Simulation summary

α-cristobalite SiO2(101) with 4.9 single silanols per nm², band of the bend of OH bonded to Hf and Si (one mode per cell) at the reacting site after the step O-HfCl3* + MeOH → O-HfCl2(OMe)* + HCl (earlier: HfCl4 binds at O-H and loses Cl as HCl), 1.6 nm² cell; r2SCAN+rVV10 (remark: the product may have lower forms); assigned motion's contribution to the vibrational band 69 %